Computed values

formula & space group & case & functional & Hf Bader charge (one atom, 3.6 Å from the defect center) [e] & O Bader charge (one atom, 3.8 Å from the defect center) [e] & O Bader charge (one atom, 3.9 Å from the defect center) [e] & O Bader charge (one atom, 4.6 Å from the defect center) [e] & O Bader charge (one atom, 5.5 Å from the defect center) [e] \\
\hline
monoclinic HfO2 & P21/c & F on O's site next to a vacancy of O, charge +1, on the O site with 4 Hf at 2.14 to 2.25 Å and the O site with 3 Hf at 2.04 to 2.14 Å & r²SCAN & 2.66 & -1.35 & -1.31 & -1.34 & -1.34 \\